We ran r2SCAN meta-GGA on FePd2 [I4/mmm] and found that its B_0 is 171 GPa.